Computed values

Compound  Space group  System  Functional  Remark  Result
cubic Ir  Fm-3m  fluorine hopping between interstitial positions  RPBE on rescaled r²SCAN geometries  not checked against measurements  classical energy barrier to three-dimensional migration (no ZPE) 1.26 eV; ZPE-corrected 3D migration barrier (ZPE from r2SCAN) 1.23 eV
RuSi  Pm-3m  O migration by the interstitial mechanism  r²SCAN+rVV10 on rescaled r²SCAN geometries  not checked against measurements; reaching this path from the most stable site may cost more  classical energy barrier to three-dimensional migration (no ZPE) 0.55 eV; ZPE-corrected 3D migration barrier (ZPE from r2SCAN) 0.56 eV
orthorhombic TiSi2  Fddd  boron hopping between interstitial positions  r²SCAN+rVV10 on rescaled r²SCAN geometries  not checked against measurements  classical energy barrier to three-dimensional migration (no ZPE) 2.03 eV; ZPE-corrected 3D migration barrier (ZPE from r2SCAN) 2.01 eV
Mo  Im-3m  Ar migration by the interstitial mechanism  DFT-r2SCAN  not checked against measurements  classical energy barrier to three-dimensional migration (no ZPE) 0.20 eV; Em (3D diffusion, with ZPE) 0.18 eV
cubic Ag  Fm-3m  oxygen hopping between interstitial positions  PBEsol on rescaled r²SCAN geometries  the same calculation in r2SCAN missed its lab check on diffusivities  classical energy barrier to three-dimensional migration (no ZPE) 0.49 eV; ZPE-corrected 3D migration barrier (ZPE from r2SCAN) 0.48 eV
cubic V  Im-3m  hydrogen hopping between interstitial positions  r²SCAN+rVV10 on rescaled r²SCAN geometries  the same calculation in r2SCAN missed its lab check on activation energies; run without spin, though r2SCAN would give the crystal moments  classical energy barrier to three-dimensional migration (no ZPE) 0.10 eV; ZPE-corrected 3D migration barrier (ZPE from r2SCAN) 0.05 eV
cubic Al3Sc  Pm-3m  boron hopping between interstitial positions  PBEsol on rescaled r²SCAN geometries  not checked against measurements  classical energy barrier to three-dimensional migration (no ZPE) 1.63 eV; ZPE-corrected 3D migration barrier (ZPE from r2SCAN) 1.58 eV
orthorhombic IrSi  Pnma  oxygen hopping between interstitial positions  DFT-r2SCAN  not checked against measurements; one hop wasn't confirmed by a DFT saddle, so a barrier may be higher  classical energy barrier to three-dimensional migration (no ZPE) 1.09 eV; Em (3D diffusion, with ZPE) 1.06 eV
TiAl3  I4/mmm  F migration by the interstitial mechanism  r²SCAN+rVV10 on rescaled r²SCAN geometries  not checked against measurements  classical energy barrier to three-dimensional migration (no ZPE) 0.69 eV; ZPE-corrected 3D migration barrier (ZPE from r2SCAN) 0.68 eV
cubic ZrN  Fm-3m  carbon hopping between interstitial positions, at rest C takes a site of N and pushes that atom out  PBEsol on rescaled r²SCAN geometries  not checked against measurements  classical energy barrier to three-dimensional migration (no ZPE) 2.19 eV; ZPE-corrected 3D migration barrier (ZPE from r2SCAN) 2.16 eV
cubic TiN  Fm-3m  iodine hopping between interstitial positions, at rest I takes a site of N and pushes that atom out  DFT-r2SCAN  not checked against measurements; the small cell strains the interstitial, raising its energy; the small cell strains the saddle, raising its energy; a lower path may have been missed  classical energy barrier to three-dimensional migration (no ZPE) 3.83 eV; Em (3D diffusion, with ZPE) 3.81 eV
W  Im-3m  B migration by the interstitial mechanism  r²SCAN+rVV10 on rescaled r²SCAN geometries  the same calculation in r2SCAN missed its lab check on diffusivities  classical energy barrier to three-dimensional migration (no ZPE) 1.73 eV; ZPE-corrected 3D migration barrier (ZPE from r2SCAN) 1.69 eV
cubic Au  Fm-3m  oxygen hopping between interstitial positions  r²SCAN+rVV10 on rescaled r²SCAN geometries  the same calculation in r2SCAN missed its lab check on diffusivities  classical energy barrier to three-dimensional migration (no ZPE) 0.54 eV; ZPE-corrected 3D migration barrier (ZPE from r2SCAN) 0.52 eV
cubic Ni3Si  Pm-3m  nitrogen hopping between interstitial positions  PBEsol on rescaled r²SCAN geometries  not checked against measurements; reaching this path from the most stable site may cost more  classical energy barrier to three-dimensional migration (no ZPE) 1.35 eV; ZPE-corrected 3D migration barrier (ZPE from r2SCAN) 1.31 eV
cubic Mo3Al  Pm-3n  chlorine hopping between interstitial positions  PBEsol on rescaled r²SCAN geometries  not checked against measurements  classical energy barrier to three-dimensional migration (no ZPE) 0.35 eV; ZPE-corrected 3D migration barrier (ZPE from r2SCAN) 0.34 eV
cubic Rh  Fm-3m  sulfur hopping between interstitial positions  r²SCAN+rVV10 on rescaled r²SCAN geometries  not checked against measurements; the small cell strains the saddle, raising its energy  classical energy barrier to three-dimensional migration (no ZPE) 1.88 eV; ZPE-corrected 3D migration barrier (ZPE from r2SCAN) 1.86 eV
hexagonal Ti2AlC  P6_3/mmc  hydrogen hopping between interstitial positions  DFT-r2SCAN  not checked against measurements  classical energy barrier to three-dimensional migration (no ZPE) 1.98 eV; Em (3D diffusion, with ZPE) 2.03 eV
cubic Ni3Al  Pm-3m  carbon hopping between interstitial positions  PBEsol on rescaled r²SCAN geometries  not checked against measurements; run without spin, though r2SCAN would give the crystal moments  classical energy barrier to three-dimensional migration (no ZPE) 2.99 eV; ZPE-corrected 3D migration barrier (ZPE from r2SCAN) 2.94 eV
cubic CoSi  P2_13  carbon hopping between interstitial positions  r²SCAN+rVV10 on rescaled r²SCAN geometries  not checked against measurements  classical energy barrier to three-dimensional migration (no ZPE) 0.63 eV; ZPE-corrected 3D migration barrier (ZPE from r2SCAN) 0.59 eV
orthorhombic TiSi  Pnma  carbon hopping between interstitial positions  RPBE on rescaled r²SCAN geometries  not checked against measurements; reaching this path from the most stable site may cost more  classical energy barrier to three-dimensional migration (no ZPE) 1.67 eV; ZPE-corrected 3D migration barrier (ZPE from r2SCAN) 1.65 eV
Cu  Fm-3m  I migration by the interstitial mechanism, at rest I takes a site of Cu and pushes that atom out  RPBE on rescaled r²SCAN geometries  not checked against measurements; the small cell strains the interstitial, raising its energy; the small cell strains the saddle, raising its energy  classical energy barrier to three-dimensional migration (no ZPE) 0.84 eV; ZPE-corrected 3D migration barrier (ZPE from r2SCAN) 0.84 eV
hexagonal TaN  P-62m  oxygen hopping between interstitial positions, on the way O takes a site of N and pushes that atom out  r²SCAN+rVV10 on rescaled r²SCAN geometries  not checked against measurements; a lower path may have been missed  classical energy barrier to three-dimensional migration (no ZPE) 5.05 eV; ZPE-corrected 3D migration barrier (ZPE from r2SCAN) 5.01 eV
hexagonal TiB2  P6/mmm  hydrogen hopping between interstitial positions  PBEsol on rescaled r²SCAN geometries  not checked against measurements  classical energy barrier to three-dimensional migration (no ZPE) 1.59 eV; ZPE-corrected 3D migration barrier (ZPE from r2SCAN) 1.60 eV
W2C  P-31m  H migration by the interstitial mechanism  r²SCAN+rVV10 on rescaled r²SCAN geometries  not checked against measurements; reaching this path from the most stable site may cost more  classical energy barrier to three-dimensional migration (no ZPE) 0.98 eV; ZPE-corrected 3D migration barrier (ZPE from r2SCAN) 1.09 eV